Computed values

Crystal & Symmetry & System & Method & Remark & Result \\
\hline
monoclinic C$_8$H$_4$N$_2$S$_2$ & P2$_1$/c, no. 14 & at 6 GPa & r²SCAN+D4 & - & conduction-band effective mass 3.38 m₀ \\
monoclinic Cr$_4$Mo$_3$ & C2/m, no. 12 & - & r²SCAN & - & cell volume per atom 13.3 Å3/atom \\
trigonal Hf$_3$S$_5$Te & P3m1, no. 156 & +2.4% biaxial strain in the (0001) plane & r²SCAN+D3(BJ) & - & a-axis lattice constant 3.755 angstrom; c-axis lattice parameter 17.93 angstrom; mass density 6.243 g/cc; mean nearest-neighbor separation 2.591 angstrom; shortest center-to-vertex distance in the S coordination polyhedron 2.525 angstrom; maximum first-shell bond length around sulfur 2.568 angstrom \\
tetragonal Mn$_2$Co$_5$Pt & P4mm, no. 99 & +3% biaxial strain in the (110) plane & r²SCAN & - & DOS within ~0.2 eV of E$_F$ 0.660 states/eV per atom; spin polarization near the Fermi level -55.66 %; maximum spin magnetic moment on a single atom 3.696 μ_B \\
orthorhombic C$_2$Cl$_4$N$_3$P & Cmcm, no. 63 & -1% uniaxial strain along [001] & r²SCAN+D3(BJ) & - & direction-averaged hole mass m$_h$ (harmonic mean) 1.835 m₀; strain energy 0.186 meV atom⁻¹; uniaxial tensile stress (negative in compression) -0.335 GPa \\
tetragonal Na$_2$CdSnSe$_4$ & I$\bar{4}$, no. 82 & - & MACE-MPA-0 (machine-learned potential) & doubtful: it relaxed to a cell whose proportions differ from the given one's by over 8% & arithmetic mean of the Voigt and Reuss shear moduli 7.42 GPa; Hill Young's modulus E$_H$ 20.36 GPa; highest zone-center phonon frequency of the computed cell 221.4 cm-1; Poisson's ratio (Voigt–Reuss–Hill average) 0.373; longitudinal wave velocity of the polycrystalline aggregate 3.063 km/s; shear sound speed (polycrystalline) 1.380 km/s \\
cesium rubidium magnesium iodide (CsRbMgI4) & I4mm & - & r²SCAN & - & cell volume per atom 45.4 Å3/atom \\
tetragonal NbCo$_3$Zn$_2$ & P4/mmm, no. 123 & - & r²SCAN & - & cell volume per atom 12.9 Å3/atom \\
MoSe2 & P-6m2 & - & PBEsol+DMFT & - & largest paramagnetic-state d-shell local moment at long times 0.075 μ_B; maximum instantaneous local moment of a d shell 1.748 μ_B \\
cubic ordered Hg$_{0.75}$Zn$_{0.25}$S & P$\bar{4}$3m, no. 215 & P-43m order & PET-OMat-S (machine-learned potential) & - & cell volume per atom 25.1 Å3/atom \\
tetragonal RhCo$_3$Al$_4$ & P4/mmm, no. 123 & +0.75% uniaxial strain along [001] & r²SCAN & - & calculated band gap 0.00 eV \\
hexagonal Mo$_4$AuGeC$_2$ & P$\bar{6}$m2, no. 187 & -0.8% uniaxial strain along [11-20] & HISS & - & DOS within ~0.2 eV of E$_F$ 0.373 states/eV per atom; strain energy 0.725 meV atom⁻¹; uniaxial tensile stress (negative in compression) -2.151 GPa \\
monoclinic WHfSiGe$_3$ & C2, no. 5 & - & PBEsol & - & cell volume per atom 15.7 Å3/atom \\
K2NiF4-type Ca$_2$SiO$_4$ & - & at 4 GPa & HSE06 & - & calculated band gap 6.13 eV \\
tetragonal Pb$_2$HfZrO$_6$ & P4/mmm, no. 123 & - & MACE-MPA-0 (machine-learned potential) & - & cell volume per atom 14.6 Å3/atom \\
cubic Li$_2$CdSi & F$\bar{4}$3m, no. 216 & - & PET-OMAD-S (machine-learned potential) & - & arithmetic mean of the Voigt and Reuss shear moduli 26.19 GPa; Hill Young's modulus E$_H$ 67.20 GPa; C11 64.58 GPa; C12 45.08 GPa; C44 49.45 GPa; Poisson's ratio (Voigt–Reuss–Hill average) 0.283 \\